According to r2SCAN meta-GGA, Ba4ZnGaN4 in P-1 has a principal component of the electric field gradient at the gallium nucleus of -19.87 10²¹ V/m², a ηQ(Ga) of 0.69, a ν_NQR(⁶⁹Ga) of 44.23 MHz and a ⁶⁹Ga quadrupolar coupling constant CQ of 82.14 MHz.